DFT results

At the GGA-PBEsol level, CuPbTi2 (P4/mmm) shows a density of states within about 0.2 eV of the Fermi level of 1.042 states/eV per atom, a mean Fermi velocity of 2.963 10⁵ m/s, a shear modulus (Hill average) of 51.73 GPa, a Young's modulus (Hill average) of 135.9 GPa, an elastic constant C11 of 158.6 GPa and an elastic constant C12 of 95.26 GPa.
According to HSEsol, In2NaRbSi2 (P4mm) has a density of states within about 0.2 eV of the Fermi level of 0.121 states/eV per atom.
At the r²SCAN level, AgCaGa3 (I-4m2) shows a density of states within about 0.2 eV of the Fermi level of 0.322 states/eV per atom, a Drude plasma energy (mean over directions) of 5.687 eV, a Drude plasma energy (in the basal plane) of 5.487 eV, a Drude plasma energy (along c) of 6.067 eV, a resistivity times mean free path, ρλ (mean over directions) of 13.82 10⁻¹⁶ Ω m² and a resistivity times mean free path, ρλ (in the basal plane) of 14.86 10⁻¹⁶ Ω m².
At the GGA-PBEsol level, Co4MoZr (F-43m) shows a density of states within about 0.2 eV of the Fermi level of 1.651 states/eV per atom, a Drude plasma energy (mean over directions) of 2.997 eV and a resistivity times mean free path, ρλ (mean over directions) of 10.09 10⁻¹⁶ Ω m².
According to AM05, AsC2SZr4 (P-6m2) (using the Zr4AsN2S cell parameters) has a density of states within about 0.2 eV of the Fermi level of 0.407 states/eV per atom.
According to r²SCAN, Hf4SSe (P-6m2) has a density of states within about 0.2 eV of the Fermi level of 0.409 states/eV per atom, a Drude plasma energy (mean over directions) of 2.478 eV, a Drude plasma energy (in the basal plane) of 2.720 eV, a Drude plasma energy (along c) of 1.904 eV, a resistivity times mean free path, ρλ (mean over directions) of 29.10 10⁻¹⁶ Ω m² and a resistivity times mean free path, ρλ (in the basal plane) of 24.84 10⁻¹⁶ Ω m².
According to optB88-vdW, In2Mg (I4/mcm) has a density of states within about 0.2 eV of the Fermi level of 0.432 states/eV per atom.
According to r2SCAN+rVV10, HfZn (P4/nmm) has a density of states within about 0.2 eV of the Fermi level of 0.608 states/eV per atom and a mean Fermi velocity of 3.804 10⁵ m/s.